First-principles data

Task: estimate the r²SCAN result for Zr substituting for Sc (site 2 of 2) in LaYSc6 (P-6m2) (5.56% Zr).
Answer: density of states within about 0.4 eV of the Fermi energy 1.568 states/eV per atom